In₂ScAlO₆ [P6̄m2] by DFT-PBEsol (remark: doubtful) => harmonic mean of the directional hole effective masses 2.610 m0
B2 NaCl [Pm-3m] by DFT-PBE => static relative permittivity 20.9 [experiment: NaCl (phase not stated): static permittivity 5.9 (at 60 Hz)]
CdZn7S6Te2 [P3m1] by PET-OMAD-S (machine-learned potential) => formation energy -0.64 eV/atom
scheelite thorium germanate, +1.5% equibiaxial strain in (001) by r2SCAN+D3(BJ) (remark: without LO-TO splitting) => top zone-centre optical mode 764 cm⁻¹
ZrHfGe₂Si₂ [C2], uniaxial strain ε = -1.5% along [001] by DFT-PBEsol => lattice parameter a 5.104 Å, unit-cell edge length b 8.723 Å, cell length c 5.096 Å, mass per unit volume 7.881 g cm⁻³, avg. NN distance rNN 2.652 Å, d_min(Si–first shell) 2.644 Å
Ge₃Si [P6₃mc], +3% [0001]/[11̄00] shear strain by GFN1-xTB (tight binding) => strain energy per atom 2.035 meV atom⁻¹, τ_shear 0.910 GPa
SnGe3Si2N8 [Pm], +2.4% uniaxial strain along [100] by DFT-PBEsol => computed electronic band gap 2.02 eV
W4SSe7 [Pm] by HSE06@PBE (remark: doubtful: the k-points may have missed a band edge, or a crossing of bands) => computed electronic band gap 1.27 eV